clean tungsten (110) surface, reaction MoCl5 → MoCl4* + Cl* at a full inhibitor layer of (dimethylamino)dimethyl(3,3,3-trifluoropropyl)silane (bound by SiMe2(C2H4CF3)(NMe2) → SiC6H13NF3* + CH3*; 1.3 per nm²), less one molecule per cell,, 1.48 nm² surface unit cell, gas-phase pressure of 10 Pa by transition-state theory on optB88-vdW//r2SCAN+rVV10 (remark: not checked against measurements; a higher saddle may lie on the way; an unconfirmed saddle; with estimated vibrations) => base-10 logarithm of the unimolecular rate constant from the adsorbed state in s⁻¹ at 400 °C 12.0